Li₇TaO₆ in P1, (111) slab | DFT-r2SCAN (remark: may be polar) | surface energy σ 0.81 J m⁻²
TlScS₂ in P6₃/mmc, (0001) slab | DFT-r2SCAN | surface energy σ 0.17 J m⁻²
SiI₂Br in C2/m, (111̄) slab | r2SCAN+rVV10 | surface energy σ 0.10 J m⁻²
Nb₃Zn₃N in Fd3̄m, (211) slab | DFT-r2SCAN | surface energy σ 2.18 J m⁻²
Ca₇Ge₃N₂ in I4/mmm, (001) slab | DFT-r2SCAN | surface energy σ 0.39 J m⁻²
SiTe in R-3m, (0001) surface | r2SCAN+rVV10 | surface energy σ 0.15 J m⁻²
tetraarsenic trisulfide in Pnma, (210) slab | r2SCAN+rVV10 | surface energy σ 0.17 J m⁻²
Cd₂ZnSe₃ in Imm2, (132) slab | r2SCAN+rVV10 | surface energy σ 0.49 J m⁻²
Ta₄N₅ in I4/m, (130) slab | DFT-r2SCAN | surface energy σ 1.57 J m⁻²
K₅Sc₃F₁₄ in P4/mnc, (111) slab | DFT-r2SCAN | surface energy σ 0.53 J m⁻²
FeCo₃Ge in Cmcm, (151) slab | DFT-r2SCAN | surface energy σ 2.00 J m⁻²
Fe₂TcGa in I4/mmm, (112) slab | DFT-r2SCAN | surface energy σ 1.76 J m⁻²
fluorite-type PtIn₂, (111) slab | DFT-r2SCAN | surface energy σ 0.87 J m⁻²
Cu₂Ga₂Te₃Se in C2, (201̄) slab | r2SCAN+rVV10 | surface energy σ 0.57 J m⁻²
Ba3Sb2O8 in R-3m, (01-15) surface | DFT-r2SCAN | surface energy σ 0.61 J m⁻²
SrCuBi in P6₃/mmc, (101̄3) slab | DFT-r2SCAN | surface energy σ 0.73 J m⁻²
TbPtIn₅ in P4/mmm, (100) slab | DFT-r2SCAN | surface energy σ 0.75 J m⁻²
Dy₄NiHg in F4̄3m, (111) slab, spin polarization neglected | DFT-r2SCAN | surface energy σ 1.12 J m⁻²
strontium pernitride in I4/mmm, (310) slab | DFT-r2SCAN | surface energy σ 0.68 J m⁻²
Ca₆Zn₂N in Fm3̄m, (311) slab | DFT-r2SCAN | surface energy σ 0.62 J m⁻²
OsGe in P2₁3, (100) slab | DFT-r2SCAN | surface energy σ 1.84 J m⁻²
TlAl(CO₃)₂ in R3̄, (0001) slab | DFT-r2SCAN (remark: may be polar) | surface energy σ 0.86 J m⁻²
SrCa(CO₃)₂ in Pmc2₁, (102) slab | r2SCAN+rVV10 (remark: may be polar) | surface energy σ 0.83 J m⁻²
CuSeO3 in P-1, (001) surface | DFT-r2SCAN | surface energy σ 0.26 J m⁻²
ZnInSbSe in R3m, (01-18) surface | r2SCAN+rVV10 | surface energy σ 0.42 J m⁻²
brucite (MDH), (0001) slab | r2SCAN+rVV10 | surface energy σ 0.30 J m⁻²
(H3O)I in R3m, (11-23) surface | r2SCAN+rVV10 | surface energy σ 0.22 J m⁻²
Li₂B₂O₄(OH)₄ in P2₁/c, (011) slab | r2SCAN+rVV10 | surface energy σ 0.43 J m⁻²
CaCuO₂ in P4/mmm, (102) slab | DFT-r2SCAN | surface energy σ 1.17 J m⁻²
Mo₃CoB₃ in Cmcm, (113) slab, spin polarization neglected | DFT-r2SCAN | surface energy σ 3.23 J m⁻²
Ti3C in Immm, (001) surface | DFT-r2SCAN | surface energy σ 1.94 J m⁻²
tetragonal iron hemiboride, (310) slab | DFT-r2SCAN | surface energy σ 2.98 J m⁻²